Simulation summary

At the DD-RSH-CAM level, Ba on Y's site in YAG (Y3Al5O12) (space group Ia-3d) (remark: a lower state may be missing; this method missed its lab check on levels) shows a photoluminescence linewidth at 300 K for recombination of a conduction-band electron with the defect in charge state 0 of 0.76 eV.
At the LAK on r2SCAN geometries level, an O atom (bonded to 1 In, 1 Ga and 1 Zn; 3.84 Å from the defect) at interstitial H (charge +1; as a hydroxyl; nearest metals Ga at 2.2 Å, Ga at 2.4 Å, Zn at 2.5 Å, In at 3.0 Å and In at 3.0 Å) in amorphous mixed oxide of indium, gallium and zinc in the atomic proportions 3:2:1 (remark: such values missed their lab check; a learned potential made the glass) shows a ¹⁷O C_Q of 3.99 MHz.
At the PBEsol level, the band of the Hf-N stretch of N bonded to two C and Hf (mixed with the skeletal bend at N bonded to two C and Hf; rock of CH3 bonded to N; 2 modes per cell) at the reacting site after the step Ge-O-H* + Hf(NMe2)4 → Ge-O-Hf(NMe2)3* + HNMe2 (earlier: GeCl4 binds at O-H and loses Cl as HCl, then H2O replaces the grafted group's Cl with OH, releasing HCl (three times)) on SiO2(101) (α-cristobalite, 4.9 single silanols/nm²) (1.6 nm² surface cell) (remark: such values missed their lab check in r2SCAN+rVV10; the product may have lower forms) shows an intensity-weighted band center in the harmonic approximation of 508 cm-1.
According to HSE06, the (N(i) + Si(Ga)) complex in GaN (charge +1, spin 1/2, about Cs symmetry, nucleus: Si with 4 N at 1.69 to 1.78 Å, part of the defect, 2.61 Å from the atom with the most spin) has a Voronoi atomic spin population ρ of 0.031 electrons, a s-projected spin magnetization within the atom's PAW sphere of 0.012 electrons, a l = 1 component of the spin population in the atom's PAW sphere of 0.022 electrons and a d-orbital spin population in the atom's PAW sphere of 0.006 electrons.
At the PBEsol level, cubic PtAl2 (space group Fm-3m, cubic) (fluorite-type, P = −2 GPa (fixed triaxial tension)) shows a length of lattice vector a of 5.926 Å. In experiments on PtAl2 (cubic, Fm-3m) at ambient pressure, a = 5.922 Å.
At the CCSD(T)//ωB97X-D3(BJ) level, the gas-phase dissociation ReO2Cl3 → ReOCl3 + O (remark: not checked against measurements; some of this molecule's thresholds have a large triples correction) shows an energy required to break the bond at T = 0 K of 4.67 eV.
According to PBEsol, the band of the bend of SiH bonded to three Si (4 modes per cell) at the reacting site after the step SiH3CH3(g) → SiH3* + CH3* (at two bonded surface atoms (bare Si and bare Si)) on otherwise H-terminated Si(110) (1.3 nm² surface cell) (remark: not checked against measurements; the product may have lower forms) has an IR intensity per cell with the field normal to the surface of 1.9 km/mol.
According to RPBE ΔSCF on r2SCAN+rVV10 geometries, a surface Ir atom (bonded to H and 9 Ir; level with the adsorbate-free surface's top heavy atom; one of 3 alike) beside reacted SiH2(NMe2)2 (split into C4H12N2Si (on Ir) and 2 × H (on Ir)) on uncovered (111) face of iridium (adsorption density 0.98 nm⁻²) (remark: its lab check passed, but had no case like this; other products may be lower) has a binding energy of the Ir 4f7/2 photoemission line (zero at the Fermi level, calibrated using one measured line) of 60.37 eV and a ΔBE(Ir 4f7/2) vs. the substrate peak of -0.44 eV.
At the rev-vdW-DF2 level, nitrogen interstitial in the subsurface region of Pt(111) (weakest-bound of 5 N_ads per cell (10.6 nm⁻²) taken to its lowest-energy site with depth between 2.15 and 4.3 Å, the rest remaining N_ads) shows a greatest distance moved by a host atom under the combined influence of the cell's N atoms of 0.78 Å and an energy cost of the host-lattice distortion caused by all N atoms in the cell together of 1.97 eV.
At the HSE06 ΔSCF on r2SCAN+rVV10 geometries level, a surface O atom (bonded to H and 3 La; 0.4 Å above the adsorbate-free surface's top heavy atom) beside reacted acetylacetone (enol) (split into C5H7O2 (on La) and H (on O)) on bare hexagonal La2O3(0001) (coverage 0.83 per nm²) (remark: its lab check passed, but had no case like this; the substrate's O line converged slowly; other products may be lower; a little less sure, as it converged slowly) shows a ΔBE(O 1s) vs. the substrate peak of 2.74 eV.
According to RPBE-D3(0) on r2SCAN+rVV10 geometries, one S atom on free-standing graphene with a four-atom hole (one C and its three neighbours) (remark: barely checked against measurements) has an adsorption energy at the most favorable site (isolated-atom reference, positive if exothermic) of 4.14 eV and an energy of the most stable site referenced to the pristine-sheet adatom of -3.53 eV.
At the HSE06 on r2SCAN geometries level, an O atom (bonded to 2 Ga and 1 Zn; to 2 Ga and 2 Zn without the defect; 1.81 Å from the defect) at interstitial H (charge -1; as a hydroxyl; nearest metals Zn at 2.3 Å, Zn at 2.4 Å, Ga at 2.6 Å, Zn at 2.9 Å and Ga at 2.9 Å) in amorphous Ga-Zn-O with Ga:Zn = 1:1 (remark: such values missed their lab check; a learned potential made the glass; metals trap two of the electrons; includes a lasting rearrangement of the glass) shows a ¹⁷O C_Q of -4.58 MHz.
According to PBEsol, Zn at the coincidence interface of Cu(111) with Ta-terminated rock-salt TaN(111) (one solute atom per 0.72 nm², matched at 13:9 surface cells, rotated by 13.9°, TaN strained by -2.3% and -2.3%) (remark: the same calculation in r2SCAN missed its lab check; an idealized interface, with no sites tried inside the TaN; the partner has distorted; the conductor would break within itself first) has a Rice-Wang change in cleavage work per impurity atom (negative when embrittling), impurity left on the Cu side of the cleaved interface of -0.19 eV.
At the r2SCAN-D4//ωB97X-D3(BJ) level, the oxidative addition reaction RhCl3 + GeH4 → RhH(GeH3)Cl3 in the gas phase (remark: the same calculation in ωB97M-V missed its lab check on transition metals' reaction enthalpies; a ground state's spin is unsure; a species has a lower, rearranged form) shows a reaction enthalpy ΔH_r (298 K) of -94.8 kJ mol⁻¹.
At the PBEsol level, the band of the scissor of NH2 bonded to Si (7 modes per cell) at the reacting site before the step N-H* + MoCl5 → N-MoCl4* + HCl on β-Si3N4(0001) with surface densities of 6.0 nm⁻² for NH2 and 6.0 nm⁻² for NH (1.5 nm² surface cell) (remark: not checked against measurements; rough, from few k-points) shows a per-cell infrared absorption intensity summed over x and y in the surface plane of 52 km/mol.
According to rev-vdW-DF2, the reaction Ta(CH3)(NH3)Cl2* → Ta(NH3)Cl2* + CH3* on N-terminated ε-TaN(10-11) (remark: this method missed its lab check) has an activation energy (E_a) relative to the adsorbed reactant state of 0.62 eV.
According to DD-PBE0 on HSE06 geometries, a Si(P) center in InP (charge 0, spin 1/2, about Cs symmetry, nucleus: In with 4 P at 2.56 to 2.57 Å, 6.47 Å from the atom with the most spin, mean of 2 alike) (remark: sensitive to the k-mesh; the isotropic part lacks core polarization) has an indium-115 isotropic HFC constant of -21.7 MHz and an anisotropic ¹¹⁵In hyperfine interaction constant b (A∥ = a + 2b) of 6.54 MHz.
According to HSE06, a Ta(i) center in orthorhombic Si2CN4 (space group Aea2, orthorhombic) has a d_NN(Ta–N) at q = +4 of 2.09 Å, a d_NN(Ta–N) at q = +3 of 1.96 Å, a d_NN(Ta–N) at q = +2 of 2.03 Å, a d_NN(Ta–N) at q = +1 of 2.04 Å, a d_NN(Ta–N) at q = 0 of 2.07 Å and a d_NN(Ta–C) at q = -1 of 2.10 Å.
According to r2SCAN, a Zn atom (neighbours O at 1.90, 1.93 and 1.94 Å; H at 1.62 Å; nearest metal Zn at 3.05 Å; 1.62 Å from the defect) at an O vacancy holding two H (charge 0; as two H on metals; the missing O was bonded to 2 In, 1 Ga and 1 Zn; nearest metals Zn at 2.1 Å, In at 2.2 Å, Ga at 2.3 Å, In at 2.4 Å and In at 3.3 Å) in amorphous mixed oxide of indium, gallium and zinc in the atomic proportions 1:2:1 (remark: not checked against measurements; a learned potential made the glass; with the core hole its sign may differ) has a Zn 1s binding energy shift in the initial-state approximation, relative to the Zn mean in the pristine film of 0.12 eV and a Zn 1s binding energy shift in the initial-state approximation, relative to the same atom without the defect of 0.27 eV.
At the G0W0@ωB97X-D3(BJ)//ωB97X-D3(BJ) level, gaseous TeMe(NCO) (name: (isocyanato)(methyl)tellurium) (remark: not checked against measurements) shows an ionisation energy of occupied level 8, counted from the highest, degenerate levels grouped of 15.7 eV, an ionisation energy of occupied level 9, counted from the highest, degenerate levels grouped of 17.2 eV, an ionisation energy of occupied level 10, counted from the highest, degenerate levels grouped of 20.4 eV, an ionisation energy of occupied level 11, counted from the highest, degenerate levels grouped of 23.6 eV, an ionisation energy of occupied level 12, counted from the highest, degenerate levels grouped of 28.7 eV and an ionisation energy of occupied level 13, counted from the highest, degenerate levels grouped of 33.6 eV.
At the r2SCAN+rVV10 level, Zr(NMe2)4 adsorbed on a free monolayer of WSe2 (molecular adsorbate, areal density 0.66 nm⁻²) shows a shortest adsorbate-surface Zr(ads)···Se(surf) contact (non-bonded) of 4.26 Å and a largest Δd(Zr-N) on adsorption of 0.016 Å.
At the HSE06 on r2SCAN geometries level, InAlP2 (P-4m2) with 6.25% O substitution for P (1.4×10²¹ cm⁻³) (ordered alloy, neutral dopants in a periodic supercell, undoped r2SCAN lattice parameters, without SOC) (remark: not checked against measurements) shows a calculated mean height above the valence band edge of the minority-spin impurity band in the forbidden gap of 1.57 eV, a calculated minority-spin in-gap impurity band minimum (energy above the VBM) of 1.12 eV, a calculated energy from the top of the valence band to the top of the minority-spin impurity band within the bandgap of 1.64 eV, an occupation of the minority-spin impurity band in the band gap of 0.0 %, a percentage oxygen character of the dopant-induced in-gap band in the minority spin channel of 10 % and a contribution of the atoms neighboring O to the minority-spin in-gap impurity band of 45 %.
According to HSE06, the (Li(i) + Zn(Ga)) complex in beta-Ga2O3 (charge +1, spin 1/2, on the Ga site with 4 O at a mean 1.84 Å, about C1 symmetry, nucleus: Zn with 4 O at 1.85 to 2.02 Å and 1 Li at 2.27 Å, part of the defect, 1.92 Å from the atom with the most spin) (remark: the isotropic part lacks core polarization) has a principal component of A(⁶⁷Zn) with the smallest absolute value of -12.8 MHz, a ⁶⁷Zn principal hyperfine coupling constant (intermediate in magnitude) of -12.9 MHz and a largest-magnitude principal value of the ⁶⁷Zn hyperfine tensor of -16.4 MHz.
According to r2SCAN-D4/SMD//B3LYP-D4, the aqueous cleavage of the Si-Si bond of SiH(OH)-Si on an edge of a ten-atom cage cut from silicon and capped with H, as on a (100) face (a cluster model of silicon) by acid hydrolysis with H3O⁺ (3 added explicit waters, c(etchant) = 1 mol/L, direct no-adduct path instead of the lowest path located) (remark: this method missed its lab check; probably too high, as the hydronium must stay beside the bond) has a maximum Gibbs energy rise from the reactants or any minimum to a later transition state at 25 °C of 142.0 kJ mol⁻¹.